Computed values

r²SCAN gives willemite-II silicon nitride (biaxially strained by +0.5% in the (001) plane) an energy relative to the unstrained structure of 0.509 meV atom⁻¹ and a direction-averaged in-plane stress σip (positive for tension) of 1.998 GPa.
PET-OMAD-S (machine-learned potential) predicts that Ca1 Cu2 O3 (Pmmn, no. 59) (+3% uniaxial deformation along [100], cell otherwise fixed) has an energy relative to the unstrained structure of 6.841 meV atom⁻¹ and an axial stress under uniaxial loading (tensile positive) of 5.679 GPa.
r2SCAN+D3(BJ) predicts that C7H4Cl2O (P21) (-1.5% biaxial strain in the (001) plane) has an energy relative to the unstrained structure of 0.196 meV atom⁻¹ and a direction-averaged in-plane stress σip (positive for tension) of -0.243 GPa.
PET-MAD-S 1.6 (machine-learned potential) gives Sc4GeTe3 (Pm-3m) (+2% biaxial strain in the (001) plane) an energy relative to the unstrained structure of 10.32 meV atom⁻¹ and a direction-averaged in-plane stress σip (positive for tension) of 3.201 GPa.
optPBE-vdW predicts that Ba4 Bi4 Ge1 Sn1 (Cm, no. 8) (biaxially strained by -1.2% in the (010) plane) has an energy relative to the unstrained structure of 1.983 meV atom⁻¹ and a direction-averaged in-plane stress σip (positive for tension) of -0.622 GPa.
GGA-PBEsol predicts that B2 O6 Pb1 Sr1 (R-3, no. 148) (biaxially strained by -1.5% in the (0001) plane) has an energy relative to the unstrained structure of 3.469 meV atom⁻¹ and a direction-averaged in-plane stress σip (positive for tension) of -2.788 GPa.
MACE-MPA-0 (machine-learned potential) gives Bi1 La2 O4 Te2 Y1 (Amm2, no. 38) ([010] axis strained uniaxially by -2%) an energy relative to the unstrained structure of 3.335 meV atom⁻¹ and an axial stress under uniaxial loading (tensile positive) of -2.513 GPa.
rev-vdW-DF2 predicts that I3 O1 P1 (Pmn2_1, no. 31) ([001] axis strained uniaxially by +0.5%) has an energy relative to the unstrained structure of -0.007 meV atom⁻¹ and an axial stress under uniaxial loading (tensile positive) of 0.036 GPa.